Computed values

r2SCAN+U gives Mn3O4 [I-42m] a largest local moment of 3.93 μB, a magnetic polarization J of 0.38 T and an energy of the lowest non-ferromagnetic order relative to the ferromagnetic state of -62.1 meV per magnetic atom. Experiment gives Mn3O4 (body-centred tetragonal, I41/amd) a saturation magnetisation of 0.274 T (0 K). Experiment gives Mn3O4 (hausmannite, I41/amd) an ordered moment of 3.17 μB (for Mn, 29 K, octahedral B' site).
PBEsol against the same mixture gives orthorhombic Be<sub>2</sub>Pt [Fddd] (compare: mixture) a PBEsol decomposition energy ΔE<sub>decomp</sub> (compound minus competing-phase mixture) of -28 meV atom⁻¹.
r2SCAN+rVV10 gives α-IrNa<sub>2</sub>O<sub>3</sub> (remark: the magnetic order is undecided) a net magnetization of 0.00 μ_B/atom.
GGA-PBE predicts that pyrite-type FeTe2 [Pa-3] has an enthalpy of formation of -0.12 eV per atom. Experiment gives FeTe2 (ε, Pnnm) a formation enthalpy of -17.3 kcal/mol (298 K).